Simulation summary

Formula  Space group  System  Method  net magnetic moment μ [Bohr magnetons per atom]
MnPdNiGa(100) slab  I-4m2, No. 119  3.8 Å film  HISS  1.2